DFT results

r2SCAN+rVV10 run on InP (110) (F-43m) on top of InGaAs2 (100) (P-4m2) [zincblende (110)], fit 3 (remark: this method missed its lab check) finished: barrier height for holes going from InP to InGaAs2 = -0.46 eV, barrier height for electrons going from InGaAs2 to InP = 0.36 eV
r²SCAN run on GaN (0001) contacted by LaH2 finished: γ_int = 0.61 J/m²